Calculated properties

compound  symmetry  method  result
orthorhombic Hf5 Mg3  #25  r²SCAN  average volume per atom 22 A^3/atom
monoclinic Cl6 Fe1 K1 Y1  #5  r2SCAN+U+rVV10  energy above the hull (EAH) 27 meV atom⁻¹; ρ 2.58 g/cm³
V3CrMn4  P4/mmm  r²SCAN  occupation n_3d per V atom 3.9; occupied V 3d band centre relative to E_F -1.86 eV; occupation n_3d per Cr atom 5.0; occupied Cr 3d band centre relative to E_F -2.72 eV; occupation n_3d per Mn atom 5.7; occupied Mn 3d band centre relative to E_F -2.68 eV
CsReO2F4  P-421m  r2SCAN+rVV10  average Bader charge of Cs 0.96 e; average Bader charge of Re 3.26 e; average Bader charge of O -0.77 e; average Bader charge of F -0.67 e
orthorhombic Au1 Se1 Tl1  #74  r2SCAN+rVV10  mean Tl Bader volume 28.2 Å3; mean Au Bader volume 24.0 Å3; mean Se Bader volume 29.7 Å3
cubic Bi1 Nb6 Sb1  #200  r²SCAN  occupation n_4d per Nb atom 4.4; occupied Nb 4d band centre relative to E_F -1.88 eV; occupation n_6s per Bi atom 1.4; occupied Bi 6s band centre relative to E_F -12.20 eV; occupation n_6p per Bi atom 3.3; occupied Bi 6p band centre relative to E_F -4.16 eV
Na3Sr3Bi2P  P-62m  HSE06  calculated VBM–CBM gap 1.1 eV
tetragonal Ge1 In1 O6 W1  #102  r2SCAN+U  calculated VBM–CBM gap 2.4 eV
rhombohedral Br6 Hg1 Rb2 Sn1  #148  r2SCAN+rVV10 shifted to the HSE06 gap  calculated offset of the absorption onset above the band gap 0.79 eV; lowest photon energy with direct absorption coefficient α_dir ≥ 10 μm⁻¹ 1.84 eV; optical absorption coefficient for vertical transitions at a wavelength of 589 nm 37 per μm; maximum theoretical PV efficiency for a 0.5-micrometer-thick absorber (direct absorption only) 12.6 %
orthorhombic Br1 Cl1 Ti1  #31  r2SCAN+U+rVV10  θ_CW -147 K
orthorhombic P2 Sr1 Zn1  #62  r²SCAN  CIELAB lightness L* 63; colour parameter a* 0.00; colour coordinate b* -3; metric chroma C*_ab 3
Fe5O7F3  Pmn21  r2SCAN+U  density of states effective mass for electrons 4.3 m0; N_C (300 K) 2.2e+20 per cm³; energy offset of the next same-spin conduction band 0.29 eV; hole eff. mass 2.6 m0; hole DOS mass m_dh 3.6 m0; valence-band effective DOS at 300 K 1.7e+20 per cm³
orthorhombic F3 O2 Rb2 V1  #62  r²SCAN  density of states effective mass for electrons 15 m0; N_C (300 K) 1.4e+21 per cm³; gap to the next-higher conduction band 0.00 eV; hole eff. mass 6.0 m0; hole DOS mass m_dh 6.9 m0; valence-band effective DOS at 300 K 4.6e+20 per cm³
La5Ni4  C2/m  r²SCAN  spectral width of the hyperbolic regime 0.00 eV; average imaginary part of the interband relative permittivity (800–2500 nm) 47
orthorhombic Ag1 Cu1 La2 Mg4  #38  r²SCAN  ε_1 at 633 nm -13; imaginary part of the dielectric function at 633 nm 22
RaU2O7  I41/amd  r²SCAN  density of states effective mass for electrons 23 m0; N_C (300 K) 2.7e+21 per cm³; gap to the next-higher conduction band 0.00 eV; hole eff. mass 8.1 m0; hole DOS mass m_dh 13 m0; valence-band effective DOS at 300 K 1.2e+21 per cm³
LaNi4In  F-43m  r²SCAN  formation energy from the elements -0.3 eV atom⁻¹
Li2Sc2HfS6  C2/m  r²SCAN  energy above the hull (EAH) 8 meV atom⁻¹; cohesive energy of the solid 5.17 eV atom⁻¹; ρ 3.65 g/cm³; formation energy per atom including spin-orbit coupling -1.960 eV atom⁻¹
tetragonal Cr3 Ir4 W1  #139  r²SCAN  bulk modulus B 240 GPa
Hf6PtSb2  P-62m  r²SCAN  absorptive part of the interband relative permittivity at 3 eV 13; absorptive part of the interband relative permittivity at 5 eV 11
trigonal Al1 Cr8 Nb3  #156  r²SCAN  density of states at the Fermi level 0.56 per eV per atom
rhombohedral K3 Np1 S8 Sc3  #166  HSE06  calculated minimum direct band gap 3.01 eV
monoclinic B1 S3 Sn1  #14  r2SCAN+rVV10  electron effective mass along b 0.30 m0; effective electron mass at 13° to the a* axis 0.49 m0; effective electron mass at 13° to the c direction 2.9 m0
TaRh2Te6  C2/m  r2SCAN+rVV10  absorptive part of the interband relative permittivity at 0.5 eV 56; absorptive part of the interband relative permittivity at 0.75 eV 37; absorptive part of the interband relative permittivity at 1 eV 26; absorptive part of the interband relative permittivity at 1.25 eV 22; absorptive part of the interband relative permittivity at 1.5 eV 19; absorptive part of the interband relative permittivity at 2 eV 17